First-principles data

VN (P-6m2), fluorine interstitial defect, most stable site, F next to 3 V and 6 N, F taken from F2 gas by RPBE on rescaled r2SCAN geometries (remark: not checked against measurements) → solution energy E_sol excluding zero-point energy 2.49 eV, ZPE-corrected solution energy (ZPE from r2SCAN) 2.59 eV
TiTaN2 (I41/amd), Ga on N's site, an ordered alloy by PBEsol on r2SCAN geometries (remark: not checked against measurements) → heat of solution of gallium (references: bulk Ga, N2) 7.07 eV
Os (P6_3/mmc), N at a vacancy trap site, N next to 3 Os, including the vacancy's formation, N taken from NH3 with release of H2 by r2SCAN+rVV10 on rescaled r2SCAN geometries (remark: not checked against measurements) → solution energy E_sol excluding zero-point energy 5.41 eV, ZPE-corrected solution energy (ZPE from r2SCAN) 4.99 eV
NbAl3 (I4/mmm), S trapped at a vacancy of Nb, S next to 8 Al, including the vacancy's formation, S taken from H2S with release of H2, removed Nb referred to the pure element by r²SCAN (remark: not checked against measurements) → solution energy E_sol excluding zero-point energy 2.68 eV, E_sol (with ZPE) 2.59 eV
Mo3Al (Pm-3n), palladium at the molybdenum position by optB86b-vdW on r2SCAN geometries (remark: not checked against measurements) → solution energy of Pd relative to bulk Pd and bulk Mo 0.85 eV
Hf (P63/mmc), Re on Hf's site by r²SCAN (remark: not checked against measurements) → solution energy of Re relative to bulk Re 0.83 eV
Ta2AlC (P63/mmc), Rh on Al's site by r²SCAN (remark: not checked against measurements) → solution energy of Rh relative to bulk Rh and bulk Al 0.35 eV
NiSi2 (Fm-3m), tantalum at the silicon position by optB86b-vdW on r2SCAN geometries (remark: not checked against measurements) → solution energy of Ta relative to bulk Ta and bulk Si 0.75 eV
RhAl (Pm-3m), osmium at the aluminum position by PBEsol on r2SCAN geometries (remark: not checked against measurements) → solution energy of Os relative to bulk Os and bulk Al 4.61 eV
Pd2Si (P-62m), iridium at the palladium position, the lowest of the inequivalent sites, rich limits set by the pure elements or spontaneous vacancies, ignoring other compounds by PBEsol on r2SCAN geometries (remark: not checked against measurements) → dissolution energy of Ir from bulk Ir (Pd-rich) 0.43 eV, dissolution energy of Ir from bulk Ir (Si-rich) -0.72 eV
Sc_i in CDO (SiCOH), CH3/Si = 2/3, charge +1, Fermi level at mid-gap, mean over cells' lowest sites by DD-PBE0 on r2SCAN geometries (remark: not checked against measurements; the glass is a bond-switching model) → incorporation energy relative to an isolated Sc atom -4.11 eV
Ti2N (P4_2/mnm), sodium at the titanium position by PBEsol on r2SCAN geometries (remark: not checked against measurements) → solution energy of Na relative to bulk Na and bulk Ti 3.98 eV
Ta5N6 (P63/mcm), Bi on Ta's site, the lowest of the inequivalent sites by optB86b-vdW on r2SCAN geometries (remark: not checked against measurements) → solution energy of Bi relative to bulk Bi and bulk Ta 6.58 eV
Mo2N (I4_1/amd), bismuth at the nitrogen position by optB86b-vdW on r2SCAN geometries (remark: not checked against measurements; the host's order may not be its lowest; the perfect host can distort, which makes this less sure) → heat of solution of bismuth (references: bulk Bi, N2) 10.42 eV
Mo3Si (Pm-3n), indium at the molybdenum position, rich limits set by the pure elements or spontaneous vacancies, ignoring other compounds by r²SCAN (remark: not checked against measurements) → dissolution energy of In from bulk In (Mo-rich) 3.27 eV, dissolution energy of In from bulk In (Si-rich) 2.83 eV
WC (P-6m2), bromine trapped by the tungsten vacancy, Br next to 6 C and 2 W, including the vacancy's formation, Br taken from HBr with release of H2, removed W referred to the pure element by PBEsol on rescaled r2SCAN geometries (remark: not checked against measurements) → solution energy E_sol excluding zero-point energy 9.36 eV, ZPE-corrected solution energy (ZPE from r2SCAN) 9.36 eV